Crystal & Space group & System & Theory & Lowest optical phonon at the zone centre (negative if imaginary) [cm⁻¹] \\
\hline
CoPtSi & P4/nmm, tetragonal & - & PET-OMat-S (machine-learned potential) & 83.29 \\
TlCu$_{2}$BiCl$_{6}$ & R$\bar{3}$, rhombohedral & - & SevenNet-0 (machine-learned potential) & 20.87 \\
ordered Zr$_{0.5}$Ti$_{0.5}$Pd & P4/mmm, tetragonal & - & GGA-PBEsol & 107.0 \\
Fe$_{3}$Pd & P2/m, monoclinic & - & BEEF-vdW & 96.98 \\
Sn$_{3}$Cu$_{2}$AgS$_{8}$ & R$\bar{3}$m, rhombohedral & - & GGA-PBEsol & 42.76 \\
C$_{22}$H$_{14}$N$_{2}$ & P2$_{1}$/c, monoclinic & pressurized to 3 GPa & PET-MAD-S 1.6+D3(BJ) (machine-learned potential) & 51.42 \\
TiFeN & P4/nmm, tetragonal & - & HSE06 & 158.0 \\
ZrCrAs & Pnma & - & GGA-PBEsol & 88.80 \\